First-principles data

Task: estimate the DFT-r2SCAN result for a neutral carbon vacancy (site 2 of 2) in ζ-Nb4C3 (28-atom cell, Nb-rich).
Answer: defect formation enthalpy ΔHf -0.36 eV

Task: estimate the TPSS result for neutral antisite aluminum on the carbon sublattice (6-fold site) in rhombohedral aluminum carbide (under -1.5% of biaxial strain in the (0001) plane, 28-atom cell, C-rich) (remark: doubtful: it includes the strain energy of another functional's geometry).
Answer: defect formation enthalpy ΔHf 6.29 eV

Q: What does DFT-PBEsol give for a neutral oxygen vacancy (site 5 of 6) in Hf3ZrO8 [Pmm2, no. 25] (24-atom cell, from the pure elements) (remark: doubtful: it includes the strain energy of another functional's geometry)?
A: The defect formation enthalpy ΔHf is 6.20 eV.

Q: What does DFT-PBE give for a neutral S vacancy in tetragonal SiS2 [I-42d] (24-atom cell, S-rich)?
A: The defect formation enthalpy ΔHf is 2.19 eV.

Task: estimate the PET-OMat-S (machine-learned potential) result for a neutral hafnium vacancy (next to 2 C and 4 N) in Hf5CN4 [I4/m, no. 87] (30-atom cell, from the pure elements).
Answer: defect formation enthalpy ΔHf 3.24 eV

Q: What does DFT (LDA) give for a neutral oxygen vacancy (next to 1 Sn and 1 Ti) in Ba2TiSnO6 [Amm2, no. 38] (40-atom cell, from the pure elements) (remark: doubtful: it includes the strain energy of another functional's geometry)?
A: The defect formation enthalpy ΔHf is 4.82 eV.

Task: estimate the DFT-PBEsol result for a neutral Ta vacancy in Ta6CN2 [P-31m] (27-atom cell, from the pure elements) (remark: doubtful: it includes the strain energy of another functional's geometry).
Answer: defect formation enthalpy ΔHf 4.00 eV

Q: What does PBE+D3(BJ) give for a neutral sulfur self-interstitial in MgCd2ZnS4 [Pm, no. 6] (under -1.2% of biaxial strain in the (001) plane ({10-10} on the underlying hexagonal axes), 32-atom cell, from the pure elements) (remark: doubtful: it includes the strain energy of another functional's geometry)?
A: The defect formation enthalpy ΔHf is 0.85 eV.

Q: What does PBE+D3(BJ) give for a neutral selenium vacancy (site 3 of 3) in Ga4TeSe3 [P3m1, no. 156] (32-atom cell, from the pure elements)?
A: The defect formation enthalpy ΔHf is 3.08 eV.

Task: estimate the DFT-PBE result for a neutral S vacancy (site 1 of 3) in WMoS3Te [P3m1] (24-atom cell, from the pure elements) (remark: doubtful: it includes the strain energy of another functional's geometry).
Answer: defect formation enthalpy ΔHf 3.05 eV

Task: estimate the DFT (LDA) result for neutral antisite cadmium on the zinc sublattice in Cd2ZnS3 [Cmc2_1, no. 36] (24-atom cell, from the pure elements) (remark: doubtful: it includes the strain energy of another functional's geometry).
Answer: defect formation enthalpy ΔHf 0.02 eV

Task: estimate the PET-OMat-S (machine-learned potential) result for a neutral As vacancy in Ga3AsSb2 [P3m1] (24-atom cell, from the pure elements).
Answer: defect formation enthalpy ΔHf 2.44 eV

Task: estimate the vdW-DF-cx result for a neutral selenium vacancy in SnPtS2Se2 [P2/m, no. 10] (24-atom cell, from the pure elements) (remark: doubtful: it includes the strain energy of another functional's geometry).
Answer: defect formation enthalpy ΔHf 2.05 eV

Task: estimate the vdW-DF-cx result for a neutral Al vacancy (next to 1 P and 3 Sb) in Al2PSb [R3m] (28-atom cell, from the pure elements) (remark: doubtful: it includes the strain energy of another functional's geometry).
Answer: defect formation enthalpy ΔHf 1.91 eV

Q: What does revPBE give for a neutral antimony vacancy (site 3 of 3) in a sheet of ScSb3Se2Te4 (20-atom cell, from the pure elements) (remark: doubtful: it includes the strain energy of another functional's geometry)?
A: The defect formation enthalpy ΔHf is 1.23 eV.

Q: What does DFT-PBE give for a neutral ruthenium vacancy in B20 ruthenium monosilicide (32-atom cell, Si-rich)?
A: The defect formation enthalpy ΔHf is 0.31 eV.